Calculated properties

Tl4Ba3V2O8TeBr2 (P-3m1, #164) by r2SCAN meta-GGA => net magnetic moment 0.00 μB/atom
Li2Zn5TiS8 (P-4, #81) by r2SCAN meta-GGA => net magnetic moment 0.00 μB/atom
HgTi11Ge11WO48 (Amm2, #38) by r2SCAN meta-GGA => net magnetic moment 0.00 μB/atom
ordered GaTe0.5S0.5 (Pnnm, #58) by optB86b-vdW => net magnetic moment 0.00 μB/atom
La2Si2O7 (lanthanum disilicate) (P21/m, #11) by r2SCAN meta-GGA => net magnetic moment 0.00 μB/atom
Nb2Cr3Ni7P11S2 (P3m1, #156) by r2SCAN meta-GGA => net magnetic moment 0.00 μB/atom
KLiAgSbSeS3 (P1, #1) by r2SCAN+rVV10 => net magnetic moment 0.00 μB/atom
BaTi4N4 (Cmmm, #65) by r2SCAN meta-GGA (remark: the magnetic order is undecided) => net magnetic moment 0.04 μB/atom